Simulation summary

crystal; case; theory; remark; ¹¹⁵In Fermi contact hyperfine coupling [MHz]; smallest-magnitude principal value of the ¹¹⁵In hyperfine tensor [MHz]; ¹¹⁵In hyperfine interaction along the principal axis of second-strongest coupling [MHz]; principal value of A(¹¹⁵In) with the largest magnitude [MHz]
amorphous InGaZnO4 of low density (5.53 g/cm³); "In atom (neighbours O at 2.09, 2.15, 2.16, 2.21, 2.24 and 2.42 Å; nearest metal Ga at 3.06 Å; 4.04 Å from the defect) at an O vacancy holding one H (charge 0; as H on metal; the missing O was bonded to 1 In and 2 Zn; nearest metals Zn at 1.3 Å, Zn at 2.1 Å, In at 2.1 Å, Ga at 3.1 Å and Zn at 3.7 Å)"; LAK on r²SCAN geometries; "not checked against measurements; a learned potential made the glass; it may ionize in a larger cell; the isotropic part lacks core polarization; this form is never the stable one in HSE06"; 156; 154; 155; 161